DFT results

SrSn2O3 (P4/nmm) by rev-vdW-DF2 => atomic volume 21 A^3/atom
Pt<sub>2</sub>S<sub>6</sub>Sn, two-dimensional (2D) nanosheet, constrained to the SnPt<sub>2</sub>Se<sub>6</sub> lattice by PBE => mean NN distance 2.450 angstrom, vertical distance between the top and bottom atoms 2.650 angstrom, average S-site bond length (3 nearest neighbors) 2.511 angstrom
Pb3SnTi2O9 (Cmmm), at 3 GPa by r²SCAN => longest Sn–X distance (X = first-shell neighbor) 2.046 angstrom, relative change in volume ΔV/V<sub>0</sub> -1.612 %
CLaLuO (R3m), uniaxial ε_[0001] = +3%, ε<sub>⊥</sub> = 0 by PBEsol => E(ε) − E(0) 7.786 meV atom⁻¹, uniaxial tensile stress (negative in compression) 5.387 GPa